DFT results

r2SCAN+SOC gives Al7ZnBa2 [P-4m2] a near-Fermi-level density of states (DOS, window half-width ≈ 0.4 eV) of 0.281 states/eV per atom. DFT-PBEsol gives Pt2MgSi2 [C2/m] (remark: without LO-TO splitting) an ω_max(Γ) of 431 1/cm. HSE06+D3 predicts that ordered LiYI2.5Br1.5 [Cm] has an I–neighbour distance averaged over the 3 closest atoms of 2.969 Å and a Br–neighbour distance averaged over the 3 closest atoms of 2.864 Å. WC predicts that HfZrTiNi4As4 [Pm] (remark: doubtful: the average over energy may be far from the value at the Fermi level itself, and can even change the other way) has a near-Fermi-level density of states (DOS, window half-width ≈ 0.4 eV) of 0.419 states/eV per atom. PET-OMat-S (machine-learned potential) gives Al6Rh4CoPt [Amm2] a transverse elastic wave velocity in the polycrystal of 2.867 km s⁻¹ and a Debye temperature from elastic constants of 402.6 K. rVV10 predicts that ordered Sb2SSe0.5Te1.5 [Cm] has a theoretical VBM–CBM gap of 0.45 eV. DFT-PBEsol gives the (0001) surface plane of Zn3Zr [P6_3/mmc] (8.6 Å film) a vacuum work function of 3.90 eV. DFT-HSE06 predicts that the point defect Bi_Te (site 1 of 4) in a sheet of Sb2STe2 (1 in 8) (remark: doubtful) has a vacuum work function of 5.14 eV.